Hf2Ir2Co2InSn (P-4m2) was studied in DFT (PBEsol), where its formation energy equals -0.52 eV per atom.

Within DFT (PBEsol), RuAgCsCl6 (P312) is found to have a maximum atom-resolved spin moment of 1.200 μB.

Within DFT (PBEsol), In2YAgI6 (R3) is found to have a cell volume per atom of 38.4 Å³ per atom.

Rb2TaNbO6 (Imm2) (on the lattice of K2TaNbO6) was studied in mBEEF, where its CBM effective mass equals 0.49 m₀.

Mo2C (Pbcn) (ε_biax = +0.5% in the (100) plane) was studied in DFT (r2SCAN), where its electronic density of states near the Fermi level (within about 0.4 eV) equals 0.541 states/eV per atom, its strain energy Es equals 0.795 meV per atom and its average in-plane stress (σxx + σyy)/2 (tensile > 0) equals 2.266 GPa.

Within hybrid DFT (HSE06), Cr5B3 (I4/mcm) (-0.75% biaxial strain in the (001) plane) is found to have an electronic density of states near the Fermi level (within about 0.4 eV) of 0.517 states/eV per atom, a strain energy Es of 2.193 meV per atom and an average in-plane stress (σxx + σyy)/2 (tensile > 0) of -5.364 GPa.

Within DFT (PBEsol), K3BBi2 (C2/c) is found to have a cell volume per atom of 37.5 Å³ per atom.

C18H8N4O2 (C2/m) (uniaxial [100] strain of -2%) was studied in r2SCAN+D3(BJ), where its maximum distance from N to its first-shell neighbors equals 1.358 angstrom and its mean transverse strain ε_trans equals 0.855 %.

Within DFT (r2SCAN), Pb3Sn2Se2Te3 (R-3m) (remark: doubtful) is found to have a CBM effective mass of 0.14 m₀.

Within DFT (r2SCAN), Ru2Co5Ni3 (P3m1) is found to have a cell volume per atom of 11.5 Å³ per atom.

MgHg2SeTe2 (P3m1) was studied in PET-OMat-S (machine-learned potential), where its lowest q = 0 optical phonon frequency ν_opt (minus sign if imaginary) equals 19.95 cm⁻¹.

ZrBi2Ag2O4Se2 (I4/mmm) (ε_biax = +0.75% in the (001) plane) was studied in DFT (r2SCAN), where its CBM effective mass equals 0.24 m₀.